Simulation summary

formula  space group  method  result
orthorhombic Mn6Rh5Ga  Cmmm, no. 65  r2SCAN  crystallographic density D_x 9.18 g/cm³; energy above the lowest-energy combination of other phases 4 meV atom⁻¹; E_coh per atom 4.61 eV/atom; DOS at E_F 0.47 per eV per atom
Sr4Ir3O10  P21/c  r2SCAN  bulk elastic modulus 115 GPa